DFT results

1. gaseous TiCpMe, name: (cyclopentadienyl)(methyl)titanium: r2SCAN-D4//ωB97X-D3(BJ) (remark: not checked against measurements; a ground state's spin is unsure; more diffuse functions might bind the anion more) electron affinity (adiabatic) 0.46 eV, E(neutral) − E(anion) at the anion's equilibrium geometry 0.47 eV
2. gaseous NbH, name: niobium monohydride: PBE0-D3(BJ)//ωB97X-D3(BJ) (remark: not checked against measurements; a ground state's spin is unsure) electron affinity (adiabatic) 0.53 eV, E(neutral) − E(anion) at the anion's equilibrium geometry 0.53 eV